Q: What does vdW-DF-cx give for a substitutional nitrogen impurity at the carbon site (N_C) in Si₅C [I4̄m2, #119] (1 out of 5) (remark: doubtful: it includes the strain energy of another functional's geometry)?
A: The substitutional energy is -0.57 eV.

Q: What does SevenNet-l3i5 (machine-learned potential) give for Ag₂TaNbO₆ [R3, #146]?
A: The incompressibility is 128 GPa.

Q: What does r²SCAN+D3(BJ) give for the (0 0 1) facet of monteponite (CdO) (9.4 Å slab)?
A: The E_vac − E_VBM is 5.01 eV.

Q: What does DFT (r2SCAN) give for neutral antisite nickel on the phosphorus sublattice (Ni_P) (site 1 of 2) in SrZrNi₄P₄ [C2/m, #12] (supercell of 30 atoms)?
A: The density of electronic states g(E) within roughly 0.4 eV on either side of the Fermi level is 0.449 states/eV per atom.

Q: What does DFT (LDA) give for the (0 1 0) facet of AlB₃N₂P₂ [Cm, #8] (7.6 Å slab)?
A: The EA is 4.33 eV.

Task: estimate the r²SCAN+D3(BJ) result for the (100) surface of AlGaN2 [P-4m2] (11.0 Å film).
Answer: EA 3.32 eV

Q: What does GFN1-xTB (tight binding) give for a neutral vacant germanium site (Va_Ge) in SiGe [C2/c, #15] (supercell of 32 atoms)?
A: The calculated gap between the highest occupied and lowest unoccupied levels is 0.000 eV.

Q: What does SevenNet-0+D3(BJ) (machine-learned potential) give for Tl₃AlGa₂Se₅Te [Cm, #8]?
A: The shear modulus (VRH average) is 11.01 GPa, the Young's modulus (Voigt–Reuss–Hill average) is 29.44 GPa, the frequency of the highest optical mode at Γ in the computed cell is 378.1 cm^-1, the Tl₃Ga₃Se₅Te–Tl₃Al₃Se₅Te mixing energy (Cm endmembers as reference) is -4.699 meV per atom and the Hill-averaged Poisson ratio is 0.337.